| crystal | case | functional | remark | isotropic ⁷³Ge hyperfine constant [MHz] | ⁷³Ge dipolar hyperfine constant T (A∥ = a_iso + 2T) [MHz] |
|---|---|---|---|---|---|
| α-Ge | vacancy–sulfur defect pair (Va_Ge–S_Ge), at the measured lattice, charge -1, spin 1/2, about Cs symmetry, nucleus: Ge with 3 Ge at 2.48 to 2.53 Å, with the most spin, mean of 2 alike | hybrid DFT (HSE06) | probably depends on the cell's size; sensitive to the k-mesh; the isotropic part lacks core polarization | -188 | -6.71 |